DFT results

crystal & space group & system & theory & work function [eV] \\
\hline
Se2 Tl1 & I4/mcm & (112) surface plane & r2SCAN & 4.5 \\
HoPd2Pb & Fm-3m & (111) surface & r2SCAN & 4.4 \\
Ru3Ir & P63/mmc & (10-11) surface & r2SCAN & 4.6 \\
LiTa4Os5 & C2/m & (10-1) surface & r2SCAN & 4.2 \\